When Al substituting for Mo in A15 Mo3Sn in Pm-3n (1 in 24) is calculated with HSE06, the substitution energy is 0.43 eV. When Nb$_{2}$VCr$_{21}$ in C2/m is calculated with r2SCAN, the V–neighbour distance averaged over the 8 closest atoms is 2.488 Å and the Nb–neighbour distance averaged over the 8 closest atoms is 2.536 Å. When a (11-20)-oriented surface of BaIrNiZn in R3m (6.4 Å slab) is calculated with r2SCAN (remark: doubtful: the cells may differ in a second way, such as a distortion that only some of them made, so their differences needn't come from the stated change), the density of states within about 0.2 eV of the Fermi energy is 0.644 states/eV per atom. We ran PBEsol on ZnAg in Fd-3m and found that its K$_{0}$ is 110 GPa.